Simulation summary

crystal, space group, system, theory, result
orthorhombic CoCu3, Cmmm, "ε_[100] = +3%, uniaxial", rSCAN, density of states within about 0.2 eV of the Fermi level 0.445 states/eV per atom; mean Fermi velocity 5.004 10⁵ m/s; spin polarisation near the Fermi level -39.58 %; largest spin moment on one atom 1.890 μB
Ga3Al2As3Sb2, I-4m2, -0.75% uniaxial strain along [110], PET-OMat-S (machine-learned potential), volume 26.2 Å³ per atom
monoclinic MnFe3Ni4, P2/m, -, DFT (PBEsol), density of states within about 0.2 eV of the Fermi level 0.942 states/eV per atom; spin polarisation near the Fermi level 10.82 %; largest spin moment on one atom 2.508 μB
tetragonal YbSnWO6, P4mm, P = 3 GPa, DFT (PBEsol), volume 13.1 Å³ per atom